Calculated properties

We ran rev-vdW-DF2//r2SCAN+rVV10 on the ligand transfer F* + Ga(CH3)3 → CH3* + GaF(CH3)2, which hands CH3 to a top Sn atom (originally bonded to 6 F) on (001)-oriented SnF₄ surface (1.65 nm² surface cell) (remark: not checked against measurements) and found that its E(most strongly bound state found) − E(separated reactants) is -2.45 eV and its ΔE (most strongly bound state found → separated products) is 1.11 eV.
We ran RPBE//r2SCAN+rVV10 on the ligand transfer F* + B(CH3)3 → CH3* + BF(CH3)2, which hands CH3 to a top Zn atom (originally bonded to 4 F and 1 O) on fluorinated wz-ZnO(10-10), 11.9 F nm⁻² (1.34 nm² surface cell) (remark: not checked against measurements; the surface is metastable, as it has a lower form) and found that its E(most strongly bound state found) − E(separated reactants) is 0.40 eV and its ΔE (most strongly bound state found → separated products) is -0.47 eV.
We ran rev-vdW-DF2//r2SCAN+rVV10 on the ligand transfer F* + SiCl4 → Cl* + SiFCl3, which hands Cl to a top In atom (originally bonded to 6 F) on (01-12)-oriented InF₃ surface (1.17 nm² surface cell) (remark: not checked against measurements) and found that its E(most strongly bound state found) − E(separated reactants) is -1.13 eV and its ΔE (most strongly bound state found → separated products) is 0.30 eV.
We ran rev-vdW-DF2//r2SCAN+rVV10 on the ligand transfer F* + HBr → Br* + HF, which hands Br to a top Zr atom (originally bonded to 5 F and 3 O) on fluorinated monoclinic ZrO2(-111), with 18.0 F per nm² (1.33 nm² cell) (remark: not checked against measurements; the starting site has a lower form; the surface is metastable, as it has a lower form) and found that its E(most strongly bound state found) − E(separated reactants) is -0.27 eV.